First-principles data

[r2SCAN+rVV10] phosphosilicate glass (PSG) with P:Si = 1:8 (Si32P4O74 model), reaction P=O + H2 → P(H)-OH of one molecule with one P=O bond, at one 1.46 Å bond picked for a low transition state, with the attacked P bonded to 4 O, and the double bond's O to 1 P, at the transition state (remark: the glass is a bond-switching model; other bonds change too; the highest of 2 saddles): Bader charge on the attacked P atom = 3.68 e, net charge of the double-bond O atom (Bader partitioning) = -1.43 e, QTAIM charge of the molecule's attacking H atom = -0.65 e, AIM charge on the hydrogen atom being transferred = 0.68 e